DFT results

1. Rb2Cu2ThSe4 (C2/m, No. 12): r2SCAN with spin–orbit coupling valence-band spin-splitting energy 0.00 meV, spin-splitting parameter α of the valence band 0.00 eV Å, conduction-band spin splitting 0.00 meV, spin-splitting coefficient αCB 0.00 eV Å
2. Sc2OSe2 (C2/m, No. 12): r2SCAN with spin–orbit coupling valence-band spin-splitting energy 0.00 meV, spin-splitting parameter α of the valence band 0.00 eV Å, conduction-band spin splitting 0.00 meV, spin-splitting coefficient αCB 0.00 eV Å
3. Cs3Tl3CdCl8 (R-3m, No. 166): r2SCAN with spin–orbit coupling valence-band spin-splitting energy 0.00 meV, spin-splitting parameter α of the valence band 0.00 eV Å, conduction-band spin splitting 0.00 meV, spin-splitting coefficient αCB 0.00 eV Å
4. Rb2KCd2Cl7 (I4/mmm, No. 139): r2SCAN with spin–orbit coupling valence-band spin-splitting energy 0.00 meV, spin-splitting parameter α of the valence band 0.00 eV Å, conduction-band spin splitting 0.00 meV, spin-splitting coefficient αCB 0.00 eV Å
5. Fr2TlBiI6 (Fm-3m, No. 225): r2SCAN with spin–orbit coupling valence-band spin-splitting energy 0.00 meV, spin-splitting parameter α of the valence band 0.00 eV Å, conduction-band spin splitting 0.00 meV, spin-splitting coefficient αCB 0.00 eV Å
6. KAgZrSeS2 (P2_1/m, No. 11): r2SCAN with spin–orbit coupling valence-band spin-splitting energy 0.00 meV, spin-splitting parameter α of the valence band 0.00 eV Å, conduction-band spin splitting 0.00 meV, spin-splitting coefficient αCB 0.00 eV Å
7. Cs2BeH4 (Pnma): r2SCAN with spin–orbit coupling valence-band spin-splitting energy 0.00 meV, spin-splitting parameter α of the valence band 0.00 eV Å, conduction-band spin splitting 0.00 meV, spin-splitting coefficient αCB 0.00 eV Å
8. CaYAl3O7 (P2_1, No. 4): r2SCAN with spin–orbit coupling valence-band spin-splitting energy 0.00 meV, conduction-band spin splitting 0.00 meV